a single Pd-for-Si substitution 0.6 Å beneath the terminating Ni layer of δ-Ni$_{2}$Si(100) (axis convention b < a < c) was studied in BEEF-vdW on rescaled rev-vdW-DF2 geometries (remark: the same calculation in rev-vdW-DF2 missed its lab check on pure metals), where its energy of segregation from the corresponding site 3.5 Å deep to this site (negative if favorable) equals -0.11 eV. Bi_6/β-Si$_{3}$N$_{4}$(10$\bar{1}$0), NH$_{2}$ density 4.5 nm⁻², NH density 4.5 nm⁻² (without surface reaction) was studied in r2SCAN+rVV10 (remark: this method missed its lab check), where its heaped or upright form energy, taken relative to the flat-lying form equals -1.80 eV. A Cl atom (in BCl; bonded to B; accepting an H bond from O) of the adsorbed product of the step O-H* + O-BCl2* → (O)2BCl* + HCl (earlier: BCl3 binds at O-H and loses Cl as HCl) on (101) surface of α-cristobalite SiO$_{2}$ with a single-silanol density of 4.9 nm⁻² (at a coverage of 0.61/nm²) was studied in PBEsol ΔSCF on r2SCAN+rVV10 geometries (remark: its lab check passed, but had no case like this; the product may have lower forms), where its Cl 2p3/2 BE (vs. E$_{vac}$ of the adsorbate-free surface, one-point calibration to experiment) equals 205.84 eV. Within HSE06, Si on Al's site next to interstitial N in wurtzite AlN (P63mc) (charge -1, spin 1/2, about C1 symmetry, nucleus: N with 1 Si at 1.82 Å and 3 Al at 1.89 to 1.90 Å, 1.82 Å from the atom with the most spin, mean of 2 alike) (remark: this charge is never the stable one) is found to have a N$_{p}$↑ − N$_{p}$↓ in the atom's PAW sphere of 0.038 electrons. Within r2SCAN on HSE06 geometries, a chromium atom occupying a boron lattice site in c-BN (charge -2, spin 5/2, about Td symmetry, nucleus: N with 3 B at 1.48 Å and 1 Cr at 1.88 Å, 1.88 Å from the atom with the most spin, mean of 4 alike) (remark: in a test radical the isotropic part was over 25% off the all-electron value) is found to have an a$_{iso}$(¹⁴N) of -1.41 MHz and a dipolar hyperfine coupling T of ¹⁴N (A∥ = A$_{iso}$ + 2T) of 0.38 MHz. Brittle cleavage parallel to the (100) crystallographic plane of HfO$_{2}$ (Pca2$_{1}$) (polar orthorhombic structure, axes b < c < a, cut between atomic planes 0.17 Å apart, with O outermost on both sides, reconstructed in a cell of 7.13 × 7.13 Å) was studied in PBEsol on rescaled r2SCAN geometries (remark: not checked against measurements; may depend on the slab's thickness; not fully relaxed), where its ideal work of separation to form two relaxed surfaces in the most favorable configuration found with r2SCAN equals 3.24 J/m2. Within optB86b-vdW on r2SCAN geometries, Mo migration by the vacancy mechanism in TaN (P-62m) (on Ta's site, paired with a vacancy of Ta) (remark: not checked against measurements; may not be converged with the cell's size) is found to have a solute–vacancy binding enthalpy at 0 K (positive when the pair is bound) of 0.36 eV. Within LAK on r2SCAN geometries, an O atom (bonded to 3 In; 3.24 Å from the defect) at an O vacancy holding one H (charge +1; as H on metal; the missing O was bonded to 3 In and 1 Ga; nearest metals In at 2.1 Å, In at 2.1 Å, Ga at 2.4 Å, In at 2.6 Å and In at 3.6 Å) in amorphous In-Ga-O with In:Ga = 3:1 (remark: such values missed their lab check; a learned potential made the glass) is found to have an electric quadrupole coupling constant C_Q of the O-17 nucleus of 4.58 MHz. Within HSE06, beryllium on a lattice site in diamond (C) (defect charge 0, total spin 1, approximate point group Cs) (remark: such values missed their lab check; not corrected for spin contamination; D's sign means little) is found to have an electron spin dipole-dipole part of the fine-structure parameter D of 2327 MHz and an absolute value of the rhombic ZFS parameter E (spin-spin part) of 720 MHz. Within rev-vdW-DF2, an ordered monolayer of the phosphonic acid C11H23O3P (R-PO(OH)2 → RPO3H* + ½ H2, R = undec-10-enyl) on adsorbate-free Au(111) surface (packing density 3.43 molecules/nm², 1 per supercell) (remark: without the herringbone reconstruction) is found to have a number of gauche defects in the tails of 0 per cell, a mean molecule–substrate bond count of 2 per molecule and an average length of the bonds between the molecule's oxygen and surface gold of 2.29 Å. Within HSE06, an interstitial carbon atom in β-Ga$_{2}$O$_{3}$ (charge +1, spin 1/2, about C1 symmetry, nucleus: O with 1 C at 1.34 Å and 2 Ga at 1.93 to 2.05 Å, 1.34 Å from the atom with the most spin) (remark: this charge is never the stable one) is found to have a ¹⁷O A$_{iso}$ of -5.52 MHz, an A$_{dip}$(¹⁷O) (A∥ = A$_{iso}$ + 2A_dip) of -14.3 MHz, a spin-up minus spin-down electron count in the atom's Voronoi cell of 0.077 electrons, an integrated s spin density inside the atomic PAW sphere of 0.001 electrons and a N$_{p}$↑ − N$_{p}$↓ in the atom's PAW sphere of 0.047 electrons. Within transition-state theory on RPBE with PBEsol's prefactor, one adsorbed bismuth atom at a step with a triangular microfacet (B type) on the (0001) surface of hafnium (remark: the same calculation in r2SCAN+rVV10 missed its lab check on barriers; the program warned about an electronic state) is found to have a hop frequency per pathway for crossing the descending step at 25 °C of 46 s⁻¹, a hop frequency per pathway for crossing the descending step at 100 °C of 5200 s⁻¹, a hop frequency per pathway for crossing the descending step at 250 °C of 1.1e+06 s⁻¹ and a hop frequency per pathway for crossing the descending step at 400 °C of 2.2e+07 s⁻¹.